Computed values

With r²SCAN+U+rVV10, we obtain for Cu5Co6O12 [R3m] a density of 6.41 g/cm³, an energy above competing phases of 77 meV/atom and a states at Fermi level of 0.04 per eV per atom. With r2SCAN, we obtain for Sc6Hf(CN2)2N6 [C2/m] a density of 4.28 g/cm³, an energy above competing phases of 69 meV/atom and a cohesive energy of 6.50 eV/atom. Calculations on Al4Hg2GeSiAs8 [Pm] with r²SCAN+rVV10 yield a density of 5.35 g/cm³, an energy above competing phases of 37 meV/atom and a cohesive energy of 3.41 eV/atom. Calculations on SnCrTe2 [R-3m] with r²SCAN+rVV10 yield a formation energy of -0.27 eV/atom.